Simulation summary

Σ11 (113)[1-10] symmetric tilt grain boundary in fcc Cu, uniaxial strain along the GB normal at 0 K with no lateral strain, 22-site bicrystal supercell, shortest dimension 2.5 Å, 12 Å between GBs, E_cut = 450 eV, zero strain at the clean bicrystal length, positive in tension
functional: RPBE
normal stress (at 0% strain): -0.5 GPa
normal stress (at 3% strain): 4.1 GPa
normal stress (at 6% strain): 7.8 GPa
normal stress (at 9% strain): 11.0 GPa
normal stress (at 12% strain): 13.4 GPa
normal stress (at 15% strain): 15.1 GPa

interstitial P at the Σ7 (321)[-111] symmetric tilt grain boundary in bcc W, one phosphorus atom for every 0.38 nm² of grain boundary, elongated normal to it at 0 K with transverse dimensions constrained, 60-site bicrystal of least width 5.5 Å, boundaries separated by 13 Å, strain based on the clean bicrystal's length, positive values tensile
functional: RPBE
remark: not fully relaxed
normal stress (at 14.25% strain): 19.2 GPa
normal stress (at 15% strain): 16.5 GPa

interstitial N at the Σ3 (111)[1-10] symmetric tilt grain boundary in bcc Mo, one N atom per 0.17 nm² of boundary, pulled along its normal at 0 K with the lateral lattice held, 30-site bicrystal 4.5 Å across at its narrowest with boundaries 14 Å apart, strain counted from the clean bicrystal's length, tension positive
functional: RPBE
remark: not fully relaxed
normal stress (at 19.5% strain): 20.7 GPa
normal stress (at 21% strain): 20.6 GPa